When Rh3Ni5 in Cmmm is calculated with PBEsol+DMFT, the theoretical energy band gap is 0.00 eV.